Formula & Symmetry & Theory & Effective hole mass parallel to the ab plane [mₑ] \\
\hline
CsRu(SO$_4$)$_2$ & R-3 & r2SCAN meta-GGA & 9.3 \\